Compound; Symmetry; System; Method; Defect formation energy [eV]
LiTl2GaF6; No. 164; neutral v_Tl center, 30-atom cell, μi = μi(pure element); r²SCAN+rVV10; 3.8